DFT results

compound; space group; case; method; remark; result
MoW₂Al₆; C222; under 6 GPa pressure; r2SCAN+rVV10; -; DOS within ~0.2 eV of E_F 0.639 states/eV per atom
IrCo₂NiGa₄; R3̄m; -; HSE12s; -; "DOS within ~0.2 eV of E_F 0.276 states/eV per atom; spin polarization around the Fermi energy 7.23 %; largest single-site spin moment (m_max) 1.838 Bohr magnetons"
BaSbAs₂; C2/m; under 4 GPa pressure; r2SCAN; -; DOS within ~0.2 eV of E_F 0.088 states/eV per atom
DyLi2Pb; Fm-3m; -; HSE06; -; "DOS within ~0.2 eV of E_F 0.980 states/eV per atom; spin polarization around the Fermi energy -89.11 %; largest single-site spin moment (m_max) 4.123 Bohr magnetons"
ScNb₄; C2/m; -; PBEsol; -; DOS within ~0.2 eV of E_F 1.288 states/eV per atom
Ti₃Ru; Immm; -; MN15-L; -; "DOS within ~0.2 eV of E_F 0.959 states/eV per atom; average Fermi velocity 2.788 10⁵ m/s"
IrCuAl; Imma; -; WC; -; DOS within ~0.2 eV of E_F 0.441 states/eV per atom
MnFeNi₄Ga₂; P4/mmm; +1% [001] uniaxial strain; AM05; doubtful: the result may owe much to the strain of another method's geometry; DOS within ~0.2 eV of E_F 0.870 states/eV per atom